formula, space group, system, method, formation energy [eV per atom], lab value
cubic CZr, -, -, r2SCAN, -1.00, "formation enthalpy -47.7 kcal/mol, or -1.03 eV/atom (cubic)"
Br6ClGa2Li, No. 4, -, r2SCAN+rVV10, -1.12, -
Br2Cl3Li3Mn, No. 6, -, r2SCAN+U, -1.76, -
ReCN, P63mc, -, r2SCAN, -0.03, -
Co2Hf2Sn, No. 127, -, r2SCAN, -0.37, -
CuNiF6, P21/c, -, r2SCAN+U, -1.75, -
Be2Pd, No. 62, -, r2SCAN, -0.34, -
KNi2F8, P-1, -, r2SCAN+rVV10, -2.07, -
CrH2ORb, No. 63, -, r2SCAN, -0.91, -
CrLa2NiO6, No. 2, -, r2SCAN, -2.83, -
NaO8SbVW, No. 3, -, r2SCAN+U, -2.03, -
CrGeRu2, No. 225, ISPIN = 1, r2SCAN, 0.04, -
CoRh2Se4, No. 8, -, r2SCAN+rVV10, -0.42, -
AsCd3I3, No. 36, -, PBE, -0.45, -
Bi3CsF12Na2, No. 143, -, PBE, -2.52, -
Cl6MnRu, No. 148, -, r2SCAN+U, -1.00, -